Calculated properties

Q: What does r²SCAN on PBEsol geometries give for Mn on Au's site at the 1/2⟨110⟩ edge dislocation in Au (space group Fm-3m) (Burgers vector 1/2⟨110⟩, line along ⟨112⟩, glide plane (111), one defect per 10.0 Å of line) (remark: this method missed its lab check in other metals; only the best place tried, as it's hardly bound or is repelled)?
A: The defect–dislocation binding energy, positive for attraction is 0.02 eV.

Q: What does r2SCAN give for molybdenum on the silicon sublattice at the Si core of a vacancy-type Frank partial in SiC (space group P6_3mc) (4H polytype, b = 1/4[0001], line direction ⟨11-20⟩, fault plane (0001), lowest-energy core found, one defect every 12.3 Å along the line) (remark: this method missed its lab check in Si)?
A: The E_b to the dislocation (E_b > 0 attractive), E_F − E_VBM = 0.57 eV is 1.51 eV and the E_b to the dislocation (E_b > 0 attractive), E_F − E_VBM = 1.74 eV is 1.42 eV.

Q: What does r2SCAN give for Ge on In's site at the P core of the perfect 60° dislocation in InP (space group F-43m) (Burgers vector 1/2⟨110⟩, line along ⟨110⟩, glide plane (111), core structure: glide set, with a 5/7 ring and a single period, one defect per 16.7 Å of line) (remark: this method missed its lab check in Si; includes the potential of a charged line, which depends on the cell)?
A: The E_b to the dislocation (E_b > 0 attractive), E_F − E_VBM = 0.53 eV is 0.71 eV and the E_b to the dislocation (E_b > 0 attractive), E_F − E_VBM = 0.89 eV is 0.71 eV.

Task: estimate the r2SCAN result for Cd dopant at an Si lattice site, 1/2⟨110⟩{001} Lomer edge dislocation, in Si (space group Fd-3m) (Burgers vector 1/2⟨110⟩, line along ⟨110⟩, glide plane (001), core structure: 5/7 ring, one defect per 15.4 Å of line) (remark: this method missed its lab check; the crystal between the cell's cores is strongly sheared).
Answer: E_b to the dislocation (E_b > 0 attractive), E_F − E_VBM = 0.21 eV 1.68 eV and E_b to the dislocation (E_b > 0 attractive), E_F − E_VBM = 0.54 eV 1.82 eV

Task: estimate the HSE06 on r²SCAN geometries result for Be on Ga's site at the As core of the perfect 60° dislocation in GaAs (space group F-43m) (Burgers vector 1/2⟨110⟩, line along ⟨110⟩, glide plane (111), core structure: glide set, with a 5/7 ring and a single period, one defect per 16.0 Å of line) (remark: the same calculation in r2SCAN missed its lab check in Si; includes the potential of a charged line, which depends on the cell).
Answer: binding energy to the dislocation in charge state -1 (positive = attractive) 0.06 eV

Q: What does r²SCAN on PBEsol geometries give for interstitial chlorine atom at the 71° 1/2⟨111⟩ dislocation (mixed character) in Ta (space group Im-3m) (b = 1/2⟨111⟩, line direction ⟨111⟩, slip plane (110), defect spacing of 8.5 Å along the line) (remark: this method missed its lab check)?
A: The defect–dislocation binding energy, positive for attraction is 1.37 eV.

Q: What does r2SCAN give for Ni_i at the P-terminated core of the Lomer dislocation in GaP (space group F-43m) (Burgers vector 1/2⟨110⟩, line along ⟨110⟩, glide plane (001), core structure: 5/7 ring, one defect per 15.4 Å of line) (remark: this method missed its lab check in Si; the crystal between the cell's cores is strongly sheared)?
A: The binding energy to the dislocation in charge state 0 (positive = attractive) is 0.60 eV.

Q: What does PBEsol give for substitutional Ag on the Nb site at the 1/2⟨111⟩ 71° mixed dislocation in Nb (space group Im-3m) (b = 1/2⟨111⟩, line direction ⟨111⟩, slip plane (110), defect spacing of 8.5 Å along the line) (remark: the same calculation in r2SCAN missed its lab check in other metals; only the best place tried, as it's hardly bound or is repelled)?
A: The defect–dislocation binding energy, positive for attraction is 0.01 eV.

Task: estimate the r²SCAN on PBEsol geometries result for B interstitial at the 1/2⟨110⟩ edge dislocation in Ag (space group Fm-3m) (b = 1/2⟨110⟩, line direction ⟨112⟩, slip plane (111), defect spacing of 9.9 Å along the line) (remark: this method missed its lab check).
Answer: defect–dislocation binding energy, positive for attraction 0.29 eV